Computed values

formula; case; theory; remark; result
the reaction SiHCl3* → SiCl3* + H* on Si-terminated tetragonal MoSi2(112) precovered with 19.4 Mo per nm²; 1.24 nm² cell; harmonic transition-state theory on r²SCAN+rVV10//rev-vdW-DF2; "the same calculation in rev-vdW-DF2 missed its lab check on clean surfaces' barriers; an adsorbed state may be short-lived; it may split as it lands; the path may rise further; only an estimate, as no saddle converged; may be too fast, as any rise to the separated fragments isn't counted; further bonds break past the saddle"; "log10 of the forward rate constant in s⁻¹ (200 °C) 9.7; log10 of the forward rate constant in s⁻¹ (300 °C) 10.1; log10 of the forward rate constant in s⁻¹ (400 °C) 10.5"
Rh(acac)3(ad) → Rh(acac)2(ad) + acac(ad) at the rhodium (100) surface; acac: acetylacetonate; harmonic transition-state theory on rev-vdW-DF2; "this method missed its lab check on barriers; DFT didn't follow the whole path"; "log10 of the forward rate constant in s⁻¹ (200 °C) 6.5; log10 of the forward rate constant in s⁻¹ (300 °C) 7.6; log10 of the forward rate constant in s⁻¹ (400 °C) 8.4; log10 of the backward rate constant in s⁻¹ (300 °C, per site at unit coverages) -7.9; log10 of the reaction probability per collision from the gas (300 °C) 0.0"
Hf(NH2)Br3(ad) → Hf(HBr)(NH)Br2(ad) on HfN(100) (Hf/N-terminated); -; harmonic transition-state theory on rev-vdW-DF2; this method missed its lab check on barriers; "log10 of the forward rate constant in s⁻¹ (200 °C) -16.6; log10 of the forward rate constant in s⁻¹ (300 °C) -11.1; log10 of the forward rate constant in s⁻¹ (400 °C) -7.2; log10 of the backward rate constant in s⁻¹ (300 °C) 10.8"
elementary step Si(CH3)2(CHCH2)* → Si(CH3)(CHCH2)* + CH3* over Al/Cu-terminated CuAl2(101) (θ phase); -; harmonic transition-state theory on rev-vdW-DF2; this method missed its lab check on barriers; "log10 of the forward rate constant in s⁻¹ (200 °C) 3.5; log10 of the forward rate constant in s⁻¹ (300 °C) 5.1; log10 of the forward rate constant in s⁻¹ (400 °C) 6.3"